First-principles data

ilmenite-type SnTiO3 in R-3, sheet, 1 layer | r2SCAN+rVV10 | ionization potential: 5.77 eV
NpI<sub>3</sub> (neptunium triiodide) in Cmcm, #63, free-standing 2D crystal, number of layers: 1 | r2SCAN+D3(BJ) | ionization potential: 5.53 eV
AgF<sub>2</sub>H (11-20) in R-3m, #166, film thickness 9.2 Å | r²SCAN | ionization potential: 5.98 eV
GaAl<sub>2</sub>Te<sub>3</sub> in C2/m, #12, free-standing 2D crystal, number of layers: 1 | rVV10 | ionization potential: 5.14 eV
ordered Cd<sub>0.8</sub>Zn<sub>0.2</sub>Se<sub>0.2</sub>Te<sub>0.8</sub> (010) in Cm, #8, film thickness 4.5 Å | r²SCAN | ionization potential: 5.69 eV
YMoN<sub>3</sub> (100) in Ama2, #40, film thickness 7.4 Å | r2SCAN+SOC | ionization potential: 4.59 eV
CdInPS (11-20) in R3m, #160, film thickness 4.1 Å | r²SCAN | ionization potential: 5.93 eV
B<sub>2</sub>NP (100) in Pmn2<sub>1</sub>, #31, film thickness 10.0 Å | GGA-PBEsol | ionization potential: 5.41 eV
Bi<sub>3</sub>GaO<sub>6</sub> (001) in P2<sub>1</sub>/c, #14, film thickness 12.2 Å | GGA-PBEsol (remark: doubtful: the cells may differ in a second way, such as a distortion that only some of them made, so their differences needn't come from the stated change) | ionization potential: 4.69 eV
MgGeN<sub>2</sub> (magnesium germanium nitride) in P2<sub>1</sub>/c, #14, (010) face, film thickness 9.8 Å | HSE | ionization potential: 6.18 eV
Sr<sub>2</sub>ZnPAs (100) in Cmc2<sub>1</sub>, #36, film thickness 8.4 Å | HISS | ionization potential: 3.56 eV
Gd<sub>2</sub>Si<sub>2</sub>O<sub>7</sub> (gadolinium pyrosilicate) in P2<sub>1</sub>/c, #14, (010) face, film thickness 5.5 Å | GGA-PBEsol | ionization potential: 5.88 eV
K2NaNbSe4 in I-42m, (001) surface, 10.9 Å film | r²SCAN | ionization potential: 5.54 eV
ordered Ga<sub>0.4</sub>Al<sub>0.6</sub>N (001) in I4/mmm, #139, film thickness 10.3 Å | LDA | ionization potential: 5.05 eV
CsAlSe<sub>2</sub> (001) in C2/c, #15, film thickness 22.2 Å | GGA-PBEsol | ionization potential: 5.19 eV
CdI<sub>2</sub> (cadmium iodide), neutral Vac<sub>Cd</sub> center in a sheet, 36-site supercell | HISS | ionization potential: 7.17 eV
Hg<sub>2</sub>ZnO<sub>3</sub> (100) in Cmc2<sub>1</sub>, #36, film thickness 5.3 Å | HSE | ionization potential: 6.07 eV
Ta2Se3 in P21/m, (110) surface, 8.9 Å film | r²SCAN | ionization potential: 3.70 eV
K<sub>5</sub>H<sub>4</sub>F (100) in Immm, #71, film thickness 5.9 Å | MGGAC | ionization potential: 3.90 eV
CaZnP (001) in C2/m, #12, film thickness 18.8 Å | r2SCAN-L | ionization potential: 2.99 eV
ordered In<sub>0.5</sub>Al<sub>0.5</sub>Sb<sub>0.5</sub>As<sub>0.5</sub> (11-20) in P3m1, #156, film thickness 4.3 Å | r²SCAN | ionization potential: 5.56 eV
Mg2AgInS4 in Cm, (010) surface, 10.1 Å film | HSEsol | ionization potential: 6.22 eV
SrHN (110) in I4mm, #107, film thickness 10.6 Å | HLE17 | ionization potential: 3.24 eV
Pb<sub>4</sub>SnSSe<sub>4</sub> (110) in C2/m, #12, film thickness 8.1 Å | HSE | ionization potential: 4.98 eV
TlPtAsO<sub>6</sub> (11-20) in P312, #149, film thickness 7.6 Å | GGA-PBEsol | ionization potential: 6.80 eV
ordered MoS<sub>0.5</sub>SeTe<sub>0.5</sub> in Cm, #8, free-standing 2D crystal, number of layers: 1 | mTASK (remark: doubtful) | ionization potential: 4.77 eV
Na2BaSiSe4 in I-42m, (100) surface, 11.1 Å film | r²SCAN | ionization potential: 5.92 eV
In<sub>3</sub>Ga<sub>3</sub>Se<sub>4</sub>Te<sub>2</sub> in Cm, #8, free-standing 2D crystal, number of layers: 1 | LDA (remark: doubtful) | ionization potential: 5.54 eV
MgCdZnTe3 in Cm, (010) surface, 6.7 Å film | HISS+SOC | ionization potential: 5.99 eV
LaScO3 in P-6m2, (11-20) surface, 14.8 Å film | HISS | ionization potential: 6.21 eV
PtTe2 in C2/m, sheet, 2 layers | r2SCAN+D3(BJ) | ionization potential: 4.54 eV
ordered Cd<sub>0.5</sub>Hg<sub>0.5</sub>S<sub>0.25</sub>Se<sub>0.75</sub> (11-20) in P3m1, #156, film thickness 4.3 Å | LDA | ionization potential: 6.00 eV